Computed values

Within DFT-r2SCAN, NaCaScF6 in P42nm is found to have an electrons per atom (filled shells, Sc 3d) of 1.0, a band centre from the valence band top (filled shells, Sc 3d) of -1.81 eV, an electrons per atom (filled shells, F 2p) of 5.7 and a band centre from the valence band top (filled shells, F 2p) of -1.10 eV.
Gd2K2Sb2Se9 in C2/m, #12 was studied in r2SCAN+rVV10, where its electrons per atom (filled shells, K 3p) equals 6.0, its band centre from the valence band top (filled shells, K 3p) equals -13.55 eV, its electrons per atom (filled shells, Gd 5d) equals 1.9, its electrons per atom (filled shells, Gd 4f) equals 7.1, its band centre from the valence band top (filled shells, Gd 4f) equals -4.85 eV and its electrons per atom (filled shells, Sb 5s) equals 1.8.